Simulation summary

rhombohedral Hf3NbN4(11-20) slab (space group R-3m, No. 166), 7.9 Å slab by HISS (remark: doubtful: it includes the strain energy of another functional's geometry) -> surface energy 2.88 J/m2
monoclinic Hf3TaNb2C6(010) slab (space group C2/m, No. 12), 14.4 Å slab by BEEF-vdW (remark: doubtful: it includes the strain energy of another functional's geometry) -> surface energy 3.37 J/m2
In8GaSn6 (space group R-3), (0001) surface, 12.7 Å film by HISS (remark: doubtful: it includes the strain energy of another functional's geometry) -> surface energy 0.35 J/m2
Ti2Rh (space group Cmcm), (001) surface, 10.9 Å film by r2SCAN+D3(BJ)-ATM (remark: doubtful: it includes the strain energy of another functional's geometry) -> surface energy 2.31 J/m2
monoclinic Au2Ag7Ga2(010) slab (space group C2/m, No. 12), 12.0 Å slab by DFT (PBEsol) -> surface energy 1.24 J/m2
orthorhombic Pd4Au(001) slab (space group Immm, No. 71), 20.8 Å slab by hybrid DFT (HSE06) (remark: doubtful: it includes the strain energy of another functional's geometry) -> surface energy 1.61 J/m2
tetragonal Ti2Ni2Al(100) slab (space group P4/mbm, No. 127), 6.7 Å slab by DFT (PBEsol) -> surface energy 2.53 J/m2
Ga2Al3O8 (space group C2/m), (100) surface, 4.5 Å film by hybrid DFT (HSE06) (remark: doubtful: it includes the strain energy of another functional's geometry) -> surface energy 1.11 J/m2
trigonal BaTa2O6(11-20) slab (space group P-31m, No. 162), 8.0 Å slab by DFT (PBEsol) -> surface energy 0.89 J/m2
tetragonal Sr3PbTe4(110) slab (space group P4/mmm, No. 123), 9.8 Å slab by DFT-LDA (remark: doubtful: it includes the strain energy of another functional's geometry) -> surface energy 0.42 J/m2
TiNi5 (space group Cmmm), (010) surface, 21.1 Å film by DFT-LDA (remark: doubtful: it includes the strain energy of another functional's geometry) -> surface energy 2.98 J/m2
orthorhombic Sr2Au(001) slab (space group Pnnm, No. 58), 6.7 Å slab by SevenNet-l3i5 (machine-learned potential) -> surface energy 0.25 J/m2
Mg2ZrO4 (space group C2/m), (010) surface, 5.0 Å film by rigid-ion Morse (force field) -> surface energy 1.90 J/m2
tetragonal ScGeSe(100) slab (space group P4/nmm, No. 129), 9.2 Å slab by PET-OMat-S (machine-learned potential) -> surface energy 0.98 J/m2
monoclinic AgSbS2(100) slab (space group P2/c, No. 13), 9.8 Å slab by MACE-MPA-0 (machine-learned potential) -> surface energy 0.08 J/m2
hexagonal TiRhP(10-10) slab (space group P-62m, No. 189), 21.5 Å slab by MS-PBEl (remark: doubtful: it includes the strain energy of another functional's geometry) -> surface energy 2.34 J/m2
rhombohedral Fe2O3(10-11) slab (space group R-3c, No. 167), 7.8 Å slab by rigid-ion Morse (force field) -> surface energy 4.16 J/m2 [experimental value: Fe2O3 (haematite, R-3c): mean surface energy 1.357 J/m² (surface free energy in vacuo)]
V5Cr3 (space group P4/mmm), (110) surface, 10.2 Å film by DFT (r2SCAN) -> surface energy 2.95 J/m2
triclinic NbO2(100) slab (space group P-1, No. 2), 8.3 Å slab by vdW-DF2 (remark: doubtful: it includes the strain energy of another functional's geometry) -> surface energy 0.93 J/m2
hexagonal ordered Mg2PdGa0.5Al0.5(11-20) slab (space group P-6m2, No. 187), 10.9 Å slab by hybrid DFT (HSE06) (remark: doubtful: it includes the strain energy of another functional's geometry) -> surface energy 1.18 J/m2
tetragonal AgZn4(110) slab (space group I4/m, No. 87), 13.0 Å slab by DFT (r2SCAN) -> surface energy 1.07 J/m2
tetragonal YZrAs(100) slab (space group I4/mmm, No. 139), 6.1 Å slab by DFT (PBEsol) -> surface energy 1.56 J/m2
tetragonal CaPdPtGe2(100) slab (space group P4/nmm, No. 129), 6.5 Å slab by DFT (PBEsol) -> surface energy 1.09 J/m2
hexagonal La3ZnAl3Si2(10-10) slab (space group P-62m, No. 189), 6.2 Å slab by DFT (PBEsol) -> surface energy 1.15 J/m2